Calculated properties

formula	space group	case	method	remark	result
BAs	#194	-	rev-vdW-DF2	doubtful	lattice constant c 7.398 Å
PdNi₆AuIn₄	#25	(001) biaxial strain, ε = -0.8%	GGA-PBE	-	longest distance from Pd to its first shell of neighbours 2.576 Å; strain normal to the (001) plane 0.757 %
AuCuSn₈	#21	-	SevenNet-0 (machine-learned potential)	-	volume 25.5 Å³ per atom
Ti₃Pt₃Ge₂Si	#119	-	DFT-LDA	-	computed band gap 0.85 eV
Pb2BiTaO6	P4/mmm	-	r2SCAN+rVV10	-	density of states at the Fermi level 0.170 states/eV per atom
Ba₃ZrSn₂O₉	#123	-	HSE	-	computed smallest direct gap 3.567 eV
ordered SnGe₀.₅Si₁.₅N₄	#6	-	PET-OMAD-S (machine-learned potential)	-	bulk modulus 164 GPa
Na₃Cl₂Br	#187	-	MACE-MPA-0 (machine-learned potential)	-	formation energy -1.80 eV per atom
MgAg₂Sc	#225	-	vdW-DF-C09	-	bulk modulus 87 GPa
ordered MgS₀.₂₅Se₀.₂₅Te₀.₅	#8	-	r2SCAN+D4	doubtful: it includes the strain energy of another functional's geometry	formation energy -1.29 eV per atom
Be₂Si	#225	(001) biaxial strain, ε = +1%	DFT-LDA	-	density of states within about 0.2 eV of the Fermi level 0.127 states/eV per atom; energy relative to the unstrained cell 0.756 meV/atom; mean in-plane stress, positive in tension 0.964 GPa
PtAg2Au3	P4mm	-	EAM (force field)	-	elastic constant C44 44.51 GPa
ordered Ga₀.₇₅Al₀.₂₅P	#8	(010) biaxial strain, ε = -1%	GGA-PBEsol	-	electron effective mass 0.33 electron masses
PtCu₄	#166	-	EAM (force field)	without LO-TO splitting	highest zone-center phonon 263 cm⁻¹
ScTaO₄	#65	-	MACE-MPA-0+D3(BJ) (machine-learned potential)	-	lowest optical phonon at the zone centre (negative if imaginary) 46.56 cm⁻¹
Ti₂TaMo₃	#65	(001) biaxial strain, ε = -1%	PET-OMAD-S (machine-learned potential)	-	energy relative to the unstrained cell 1.928 meV/atom; mean in-plane stress, positive in tension -1.950 GPa
TaMo₃S₈	#44	(010) biaxial strain, ε = +3%	DFT-LDA	-	computed band gap 0.00 eV
cubic perovskite TlCaF₃	-	-	r²SCAN	without LO-TO splitting	highest zone-center phonon 440 cm⁻¹
ordered K₀.₅Na₀.₅MgAs	#99	(100) biaxial strain, ε = +3%	GGA-PBE	-	hole mass (harmonic mean over directions) 0.255 m_e; energy relative to the unstrained cell 8.269 meV/atom; mean in-plane stress, positive in tension 1.634 GPa
AlGaMgO₄	#160	-	GGA-PBEsol	-	computed smallest direct gap 2.928 eV
SrNi₅P₃	#63	-	GGA-PBE	-	largest spin moment on one atom 0.000 μB
CdZnSiO₄	#74	-	HSE06@PBE	-	computed band gap 2.73 eV
ordered LuIn₀.₅Ga₀.₅Se₃	#187	at the lattice parameters of Sc₂InGaSe₆	GGA-PBEsol	-	mean distance to the nearest neighbour 2.603 Å; mean distance from the Lu site to its 6 nearest neighbours 2.810 Å
LaYGa2O6	P4/mmm	at 12 GPa	revPBE	-	computed band gap 3.15 eV
PbSnS2	Fd-3m	-	GGA-PBEsol	-	formation energy -0.51 eV per atom
SnSiO4	P21	at 6 GPa	GGA-PBE	-	electron effective mass 0.39 electron masses
Cu2InGaO4	C2/m	at 2.5 GPa	r²SCAN	-	electron effective mass 0.48 electron masses
ordered HfS₀.₅Se₁.₅	#156	(0001) biaxial strain, ε = +1%	MACE-MPA-0+D3(BJ) (machine-learned potential)	-	lowest optical phonon at the zone centre (negative if imaginary) 22.53 cm⁻¹
Fe₃Ni₅	#25	-	GGA-PBE	-	density of states within about 0.2 eV of the Fermi level 0.989 states/eV per atom; spin polarisation near the Fermi level -64.40 %; largest spin moment on one atom 2.670 μB
GaInNAs	R3m	at 2 GPa	rVV10	-	lattice constant a 3.140 Å; lattice constant c 26.11 Å; density 6.108 g/cm³; mean distance to the nearest neighbour 2.170 Å; shortest distance from Ga to its first shell of neighbours 1.935 Å; longest distance from Ga to its first shell of neighbours 1.935 Å
CaMnSi	#129	uniaxial strain ε = -0.75% along [001]	revPBE	-	magnetic moment 0.72 μB per atom
Hf2ZrWN4	P2/m	-	r2SCAN+rVV10	doubtful: it includes the strain energy of another functional's geometry	formation energy -1.57 eV per atom